Simulation summary

According to r²SCAN, an O atom (bonded to 2 In and 1 Ga; 2.50 Å from the defect) at interstitial H (charge -1; as H on metal; nearest metals In at 1.8 Å, Ga at 1.9 Å, Ga at 3.2 Å, In at 3.3 Å and Ga at 3.7 Å) in a-In-Ga-O (cation ratio In:Ga = 1:2) (remark: not checked against measurements; a learned potential made the glass; usually not the lowest form at this charge; without the cell's charged background, about 0.2 eV higher per unit of positive charge; with the core hole its sign may differ) has an O 1s XPS binding energy shift (initial-state approximation) referenced to the mean of all O sites in the defect-free film of -0.12 eV and an O 1s BE shift (initial state only, same atom, defective minus pristine) of -0.21 eV. According to r²SCAN, an O atom (bonded to 3 In and 1 Zn; 2.79 Å from the defect) at interstitial H (charge -1; as H on metal; nearest metals In at 1.9 Å, In at 1.9 Å, In at 2.4 Å, Zn at 2.7 Å and In at 3.0 Å) in amorphous In-Ga-Zn oxide (In:Ga:Zn = 10:1:1) (remark: not checked against measurements; a learned potential made the glass; usually not the lowest form at this charge; without the cell's charged background, about 0.2 eV higher per unit of positive charge; with the core hole its sign may differ) has an O 1s XPS binding energy shift (initial-state approximation) referenced to the mean of all O sites in the defect-free film of -0.30 eV and an O 1s BE shift (initial state only, same atom, defective minus pristine) of 0.00 eV. According to r²SCAN, an O atom (bonded to 1 Ga and 2 Zn; 2.78 Å from the defect) at interstitial H (charge -1; as H on metal; nearest metals Ga at 1.6 Å, Zn at 2.0 Å, Zn at 2.8 Å, Zn at 2.9 Å and Zn at 3.1 Å) in a-Ga-Zn-O (cation ratio Ga:Zn = 1:5) (remark: not checked against measurements; a learned potential made the glass; usually not the lowest form at this charge; includes a lasting rearrangement of the glass; without the cell's charged background, about 0.2 eV higher per unit of positive charge; with the core hole its sign may differ) has an O 1s XPS binding energy shift (initial-state approximation) referenced to the mean of all O sites in the defect-free film of -0.24 eV and an O 1s BE shift (initial state only, same atom, defective minus pristine) of -0.12 eV. According to r²SCAN, an O atom (bonded to 2 In and 1 Ga; 3.61 Å from the defect) at interstitial H (charge +1; as a hydroxyl; nearest metals Ga at 2.4 Å, Ga at 2.7 Å, In at 2.7 Å, Zn at 2.8 Å and Ga at 2.9 Å) in amorphous 2:3:1 indium-gallium-zinc oxide (remark: not checked against measurements; a learned potential made the glass; without the cell's charged background, about 0.2 eV higher per unit of positive charge; with the core hole its sign may differ) has an O 1s XPS binding energy shift (initial-state approximation) referenced to the mean of all O sites in the defect-free film of -0.45 eV and an O 1s BE shift (initial state only, same atom, defective minus pristine) of 0.22 eV. According to r²SCAN, an O atom (bonded to 3 In and 2 Zn; to 2 In and 2 Zn without the defect; 3.83 Å from the defect) at an O vacancy (charge +2; the missing O was bonded to 3 In and 1 Zn; nearest metals Zn at 2.1 Å, In at 2.2 Å, In at 2.5 Å, In at 2.7 Å and Zn at 3.4 Å) in a-In-Zn-O (cation ratio In:Zn = 1:1) (remark: not checked against measurements; a learned potential made the glass; without the cell's charged background, about 0.2 eV higher per unit of positive charge; with the core hole its sign may differ) has an O 1s XPS binding energy shift (initial-state approximation) referenced to the mean of all O sites in the defect-free film of -0.12 eV and an O 1s BE shift (initial state only, same atom, defective minus pristine) of 0.18 eV. At the r²SCAN level, an O atom (bonded to 2 Ga and 2 Zn; to 2 Ga and 1 Zn without the defect; 3.89 Å from the defect) at interstitial H (charge -1; as H on metal; nearest metals Ga at 1.6 Å, Ga at 2.2 Å, Ga at 3.0 Å, Zn at 3.1 Å and Zn at 3.3 Å) in a-Ga-Zn-O (cation ratio Ga:Zn = 1:1) (remark: not checked against measurements; a learned potential made the glass; usually not the lowest form at this charge; without the cell's charged background, about 0.2 eV higher per unit of positive charge; with the core hole its sign may differ) shows an O 1s XPS binding energy shift (initial-state approximation) referenced to the mean of all O sites in the defect-free film of 0.21 eV and an O 1s BE shift (initial state only, same atom, defective minus pristine) of -0.34 eV. According to r²SCAN, an O atom (bonded to 3 In and 1 Zn; 2.36 Å from the defect) at interstitial H (charge -1; as a hydroxyl; nearest metals Ga at 2.4 Å, In at 2.5 Å, Zn at 2.6 Å, In at 2.7 Å and Zn at 2.7 Å) in non-crystalline InGaZnO4 formed by cooling at 270 kelvin per picosecond (remark: not checked against measurements; a learned potential made the glass; it may ionize in a larger cell; metals trap two of the electrons, and in HSE06 such forms are almost never as stable as charge +1; includes a lasting rearrangement of the glass; without the cell's charged background, about 0.2 eV higher per unit of positive charge; with the core hole its sign may differ) has an O 1s XPS binding energy shift (initial-state approximation) referenced to the mean of all O sites in the defect-free film of -0.07 eV and an O 1s BE shift (initial state only, same atom, defective minus pristine) of -0.09 eV. According to r²SCAN, an O atom (bonded to 1 In and 3 Zn; 3.45 Å from the defect) at interstitial H (charge -1; as a hydroxyl; nearest metals In at 2.5 Å, Zn at 2.7 Å, Zn at 2.7 Å, Zn at 2.7 Å and Zn at 2.7 Å) in amorphous In-Ga-Zn oxide (In:Ga:Zn = 1:1:4) (remark: not checked against measurements; a learned potential made the glass; metals trap two of the electrons, and in HSE06 such forms are almost never as stable as charge +1; includes a lasting rearrangement of the glass; without the cell's charged background, about 0.2 eV higher per unit of positive charge; with the core hole its sign may differ) has an O 1s XPS binding energy shift (initial-state approximation) referenced to the mean of all O sites in the defect-free film of -0.17 eV and an O 1s BE shift (initial state only, same atom, defective minus pristine) of -0.02 eV.